CsKNa₂Te₂ (space group P2₁/m) / MACE-MPA-0 (machine-learned potential) / E − E(P4mm ordering) -2.214 meV per atom
HfZrSn₂As₂ (space group Pmma) / SevenNet-l3i5 (machine-learned potential) / E − E(P4mm ordering) -0.699 meV per atom
TaNbWMo (space group P4/nmm) / DFT (LDA) (remark: doubtful: it includes the strain energy of another functional's geometry) / E − E(P4mm ordering) 2.183 meV per atom
Tl2Ag2SeS (space group I-4m2) / optB88-vdW (remark: doubtful: it includes the strain energy of another functional's geometry) / E − E(P4mm ordering) -1.527 meV per atom